Computed values

## Zn₂PdLaSi in Imm2
PET-OMat-S (machine-learned potential) results
shear modulus (Hill average): 31.24 GPa
Young's modulus (Hill average): 83.83 GPa
Poisson's ratio (Hill average): 0.342
longitudinal speed of sound in a polycrystal: 4.307 km/s
transverse speed of sound in a polycrystal: 2.113 km/s
elastic Debye temperature: 263.9 K